First-principles data

* InGaTeS (space group Pm, #6): r2SCAN+D3(BJ) ρ 5.040 g/cm^3, ⟨d$_{NN}$⟩ 2.522 Å, cell parameter a 6.896 Å, b lattice parameter 3.964 Å, cell length c 8.608 Å, β angle of the conventional unit cell 105.4 degrees
* ZrTiZn$_{4}$Al$_{10}$ (space group P$\bar{1}$, #2): r2SCAN ρ 4.252 g/cm^3, ⟨d$_{NN}$⟩ 2.635 Å, cell parameter a 5.539 Å, b lattice parameter 5.550 Å, cell length c 8.776 Å, average distance from Ti to its 12 nearest neighbors 2.838 Å
* CuFeCoSnGe (space group Pmma): PBEsol ρ 8.915 g/cm^3, ⟨d$_{NN}$⟩ 2.465 Å, cell parameter a 5.158 Å, b lattice parameter 3.731 Å, cell length c 7.155 Å, average distance from Ge to its 6 nearest neighbors 2.413 Å
* RbAgAu$_{2}$Se$_{2}$ (space group C2/m, #12): HSE06 ρ 6.340 g/cm^3, ⟨d$_{NN}$⟩ 2.657 Å, cell parameter a 10.15 Å, b lattice parameter 6.449 Å, cell length c 5.974 Å, β angle of the conventional unit cell 93.60 degrees
* BaCa$_{3}$O$_{4}$ (space group Pm$\bar{3}$m, #221): HSE06 ρ 4.160 g/cm^3, ⟨d$_{NN}$⟩ 2.522 Å, cell parameter a 5.044 Å, average distance from Ba to its 6 nearest neighbors 2.522 Å, average distance from Ca to its 6 nearest neighbors 2.522 Å
* Ni$_{2}$Cu$_{3}$In$_{5}$ (space group Cm, #8): r2SCAN ρ 8.808 g/cm^3, ⟨d$_{NN}$⟩ 2.626 Å, cell parameter a 12.79 Å, b lattice parameter 4.337 Å, cell length c 7.267 Å, β angle of the conventional unit cell 124.4 degrees
* CsKAu$_{2}$ (space group P4/mmm, #123): r2SCAN ρ 6.670 g/cm^3, ⟨d$_{NN}$⟩ 3.577 Å, average distance from Cs to its 8 nearest neighbors 3.577 Å, average distance from K to its 8 nearest neighbors 3.577 Å
* BaSrBi$_{2}$NiTe$_{2}$O$_{12}$ (space group R3, #146): HSE06 ρ 7.577 g/cm^3, ⟨d$_{NN}$⟩ 2.046 Å, cell parameter a 5.616 Å, cell length c 27.66 Å, average distance from Ba to its 12 nearest neighbors 2.903 Å, average distance from Sr to its 12 nearest neighbors 2.892 Å
* Zn2Ge2SbAs3 (space group C2): PBEsol ρ 5.432 g/cm^3, ⟨d$_{NN}$⟩ 2.462 Å, cell parameter a 12.76 Å, b lattice parameter 5.765 Å, cell length c 5.783 Å, β angle of the conventional unit cell 116.5 degrees
* RbNa$_{2}$As (space group Pmmn, #59): PBEsol ρ 2.748 g/cm^3, ⟨d$_{NN}$⟩ 3.158 Å, cell parameter a 5.064 Å, b lattice parameter 6.728 Å, cell length c 7.320 Å, average distance from As to its 6 nearest neighbors 3.020 Å
* MgBeSi$_{2}$P$_{4}$ (space group I$\bar{4}$, #82): r2SCAN ρ 2.366 g/cm^3, ⟨d$_{NN}$⟩ 2.268 Å, cell parameter a 5.365 Å, cell length c 10.41 Å, average distance from P to its 4 nearest neighbors 2.304 Å
* Cs6K4CuAgSb4 (space group P2/m): HSE06 ρ 4.007 g/cm^3, ⟨d$_{NN}$⟩ 3.311 Å, cell parameter a 10.41 Å, b lattice parameter 6.289 Å, cell length c 10.89 Å, β angle of the conventional unit cell 110.5 degrees